Simulation summary

Q: What does r2SCAN-L give for the strontium chromium oxide Sr2Cr2O5 (space group Pmmm) (antiferromagnetic order between adjacent (001) planes)?
A: The computed E_gap is 0.00 eV.

Task: estimate the HSE result for the rubidium magnesium sodium telluride RbMgNaTe2 (space group I-4m2).
Answer: electron band mass 0.22 m₀

Q: What does HSE06+D3(BJ) give for C2H9N4Te4P (space group Cc) (remark: doubtful)?
A: The electron band mass is 1.01 m₀.

Task: estimate the r²SCAN result for CrCo8 (space group I4/mmm) (+0.8% uniaxial strain along [100]) (remark: doubtful).
Answer: net magnetization 1.42 μB/atom

Task: estimate the GGA-PBEsol result for Ga2SiSe (space group Fdd2).
Answer: average volume per atom 23.3 Å³ per atom

Q: What does GGA-PBEsol give for Cr3CP (space group Cmcm)?
A: The heat of formation is -0.33 eV/atom.

Task: estimate the GGA-PBEsol result for KCaClBr2 (space group Cmcm).
Answer: hole effective mass m_h* harmonically averaged over directions 1.262 m₀, G_H 11.14 GPa, modulus of elasticity (Hill average) 28.63 GPa, Hill-averaged Poisson ratio 0.286 and longitudinal sound velocity v_l (polycrystalline) 3.475 km/s

Task: estimate the r²SCAN result for Au9CuAg2 intermetallic (space group Cmmm) (P = 4 GPa).
Answer: lattice parameter a 3.988 Å, cell length b 12.21 Å, length of lattice vector c 8.173 Å, ρ 17.12 g/cc, mean distance to the closest neighbouring atom 2.812 Å and shortest Cu–X distance (X in the first shell) 2.782 Å